{"formula": "Si4O5N2 on Si(001)", "case": "N vacancy (charge 0; spin moment 1 μB; 1.6 Å into the amorphous Si4O5N2 from the interface; nearest its centre are Si at 1.4 Å, Si at 1.6 Å and O at 2.2 Å) in a stack", "xc": "PBEsol on HSE06 geometries", "remark": "atoms' shifts narrowly missed their lab check; one small model of the interface; the carrier is trapped on other atoms nearby", "defect-induced Si 2p BE shift in the initial-state approximation (one atom, 3.1 Å from the defect center) [eV]": 0.11, "defect-induced N 1s BE shift in the initial-state approximation (one atom, 3.1 Å from the defect center) [eV]": -0.21, "defect-induced Si 2p BE shift in the initial-state approximation (one atom, 3.6 Å from the defect center) [eV]": 0.19}
{"formula": "HfO2/SiO2 on (001) Si0.5Ge0.5 coherently strained to silicon", "case": "interstitial H (charge -1; 7.2 Å into the Si0.5Ge0.5 from the Si0.5Ge0.5/SiO2 interface at the channel's upper face; nearest its centre are H at 0.0 Å, Si at 1.6 Å and Si at 2.3 Å) in a stack", "xc": "PBEsol on HSE06 geometries", "remark": "atoms' shifts narrowly missed their lab check; one small model of the interface; the alloy is an ordered stand-in", "defect-induced Si 2p BE shift in the initial-state approximation (one atom, 2.8 Å from the defect center) [eV]": -0.21, "defect-induced Ge 2p BE shift in the initial-state approximation (one atom, 2.9 Å from the defect center) [eV]": -0.21, "defect-induced Ge 2p BE shift in the initial-state approximation (one atom, 3.0 Å from the defect center) [eV]": -0.18, "defect-induced Ge 2p BE shift in the initial-state approximation (one atom, 4.1 Å from the defect center) [eV]": -0.52, "defect-induced Ge 2p BE shift in the initial-state approximation (one atom, 4.4 Å from the defect center) [eV]": -0.18, "defect-induced Si 2p BE shift in the initial-state approximation (one atom, 4.4 Å from the defect center) [eV]": -0.25}
{"formula": "SiO2/Si(001) stack", "case": "Si dangling bond (backed by three Si, a model of the Pb1 centre) with added CH3 (charge 0; 0.5 Å into the amorphous SiO2 from the interface; nearest its centre are C at 0.1 Å, H at 1.1 Å and H at 1.1 Å) in a stack", "xc": "PBEsol on HSE06 geometries", "remark": "atoms' shifts narrowly missed their lab check; one small model of the interface", "defect-induced Si 2p BE shift in the initial-state approximation (one atom, 4.0 Å from the defect center) [eV]": 0.03, "defect-induced O 1s BE shift in the initial-state approximation (one atom, 4.0 Å from the defect center) [eV]": 0.02, "defect-induced Si 2p BE shift in the initial-state approximation (one atom, 4.3 Å from the defect center) [eV]": 0.05, "defect-induced Si 2p BE shift in the initial-state approximation (one atom, 4.5 Å from the defect center) [eV]": 0.03, "mean initial-state O 1s core-level shift (CLS) in binding energy due to the defect for 2 atoms at 4.6 Å from its centre [eV]": -0.03}
{"formula": "SiO2/Si0.75Ge0.25(001) strained to Si", "case": "interstitial H (charge +1; 0.4 Å into the amorphous SiO2 from the interface; nearest its centre are H at 0.0 Å, Si at 1.5 Å and O at 2.4 Å) in a stack", "xc": "PBEsol on HSE06 geometries", "remark": "atoms' shifts narrowly missed their lab check; one small model of the interface; the alloy is an ordered stand-in; includes a wider rearrangement of the stack", "defect-induced Si 2p BE shift in the initial-state approximation (one atom, 3.0 Å from the defect center) [eV]": 0.88, "defect-induced Si 2p BE shift in the initial-state approximation (one atom, 3.1 Å from the defect center) [eV]": 1.38, "defect-induced O 1s BE shift in the initial-state approximation (one atom, 3.1 Å from the defect center) [eV]": 0.30, "mean initial-state Si 2p core-level shift (CLS) in binding energy due to the defect for 2 atoms at 3.2 Å from its centre [eV]": 0.33, "defect-induced Si 2p BE shift in the initial-state approximation (one atom, 3.4 Å from the defect center) [eV]": 0.34, "defect-induced O 1s BE shift in the initial-state approximation (one atom, 3.4 Å from the defect center) [eV]": 0.29}
{"formula": "HfO2 on Si(001) with an interfacial SiO2 layer", "case": "O vacancy (charge 0; 2.6 Å into the amorphous SiO2 from the SiO2/HfO2 interface nearest the channel's lower face; nearest its centre are Si at 1.4 Å, Hf at 2.0 Å and O at 2.6 Å) in a stack", "xc": "PBEsol on HSE06 geometries", "remark": "atoms' shifts narrowly missed their lab check; one small model of the interface", "defect-induced Si 2p BE shift in the initial-state approximation (one atom, 1.4 Å from the defect center) [eV]": -0.65, "defect-induced Hf 4f BE shift in the initial-state approximation (one atom, 2.0 Å from the defect center) [eV]": 0.32, "initial-state ΔBE(O 1s) due to the defect (avg. of 2 atoms, lower ΔBE of 2 site types 2.6 Å from defect center) [eV]": -0.35, "initial-state ΔBE(O 1s) due to the defect (single atom, higher ΔBE of 2 site types 2.6 Å from defect center) [eV]": -0.18, "initial-state O 1s BE shift due to the defect for the atom with the lower of 2 distinct values 2.8 Å from its center [eV]": 0.14, "initial-state ΔBE(O 1s) due to the defect (single atom, higher ΔBE of 2 site types 2.8 Å from defect center) [eV]": 0.25}
{"formula": "SiO2 on (11-20) 4H-SiC", "case": "O vacancy (charge 0; 0.6 Å into the amorphous SiO2 from the interface; nearest its centre are Si at 1.3 Å, Si at 1.5 Å and O at 2.3 Å) in a stack", "xc": "PBEsol on HSE06 geometries", "remark": "atoms' shifts narrowly missed their lab check; one small model of the interface", "defect-induced Si 2p BE shift in the initial-state approximation (one atom, 1.3 Å from the defect center) [eV]": -0.10, "defect-induced Si 2p BE shift in the initial-state approximation (one atom, 1.5 Å from the defect center) [eV]": -0.19, "mean initial-state O 1s core-level shift (CLS) in binding energy due to the defect for 2 atoms at 2.3 Å from its centre [eV]": 0.03, "defect-induced C 1s BE shift in the initial-state approximation (one atom, 2.6 Å from the defect center) [eV]": 0.20, "defect-induced O 1s BE shift in the initial-state approximation (one atom, 2.8 Å from the defect center) [eV]": 0.16, "defect-induced Si 2p BE shift in the initial-state approximation (one atom, 2.8 Å from the defect center) [eV]": 0.02}
{"formula": "SiO2/Si0.5Ge0.5(001) strained to Si", "case": "Si dangling bond (backed by two Si and one Ge, a model of the Pb1 centre) (charge 0; spin moment 1 μB; 1.0 Å into the Si0.5Ge0.5 from the interface; nearest its centre are Si at 0.0 Å, Si at 2.3 Å and Si at 2.3 Å) in a stack", "xc": "PBEsol on HSE06 geometries", "remark": "atoms' shifts narrowly missed their lab check; one small model of the interface; the alloy is an ordered stand-in", "defect-induced Si 2p BE shift in the initial-state approximation (one atom, 4.0 Å from the defect center) [eV]": 0.00, "defect-induced Ge 2p BE shift in the initial-state approximation (one atom, 4.0 Å from the defect center) [eV]": -0.01}
{"formula": "HfO2/SiO2 on Si0.75Ge0.25(001) strained to Si", "case": "Si vacancy with added 3 H (charge -1; 3.2 Å into the Si0.75Ge0.25 from the Si0.75Ge0.25/SiO2 interface at the channel's upper face; nearest its centre are H at 1.0 Å, H at 1.1 Å and H at 1.2 Å) in a stack", "xc": "PBEsol on HSE06 geometries", "remark": "atoms' shifts narrowly missed their lab check; one small model of the interface; the alloy is an ordered stand-in", "defect-induced Si 2p BE shift in the initial-state approximation (one atom, 4.6 Å from the defect center) [eV]": -0.23, "defect-induced Si 2p BE shift in the initial-state approximation (one atom, 4.7 Å from the defect center) [eV]": -0.21, "defect-induced O 1s BE shift in the initial-state approximation (one atom, 4.8 Å from the defect center) [eV]": -0.19, "defect-induced O 1s BE shift in the initial-state approximation (one atom, 5.0 Å from the defect center) [eV]": -0.23}